Simulation summary

Crystal & Space group & Method & Magnetization M [μB/atom] \\
\hline
NaBeP & F-43m & LAK & 0.00 \\
KZn3InO5 & P21/m & DFT-r2SCAN & 0.00 \\
LaAuO3 & C2/m & DFT-HSE06 & 0.00 \\
KMgInSb2 & I-4m2 & r²SCAN+rVV10 & 0.00 \\
PbSn3O8 & Pmn21 & r²SCAN+rVV10 & 0.00 \\
Mg2CoH7 & Fm-3m & DFT-r2SCAN & 0.00 \\
V3Al & Pm-3m & DFT-r2SCAN & 0.32 \\
Ti7B10C2 & P-6m2 & DFT-PBE & 0.00 \\
Pd2Pb & Pnma & DFT-r2SCAN & 0.00 \\
FeCr4VS8 & P2/m & DFT-HSE06 & 0.00 \\
MgMnNiGa & F-43m & DFT-PBE & 0.95 \\
AgTaSe2 & P63/mmc & HSEsol & 0.00 \\
Cu2BI5 & C2 & r²SCAN+rVV10 & 0.00 \\
Cd2As2Te5 & C2 & DFT-r2SCAN & 0.00 \\
NaCoCl3 & Cc & DFT-PBE & 0.00 \\
LuAuAl & P-6m2 & DFT-r2SCAN & 0.00 \\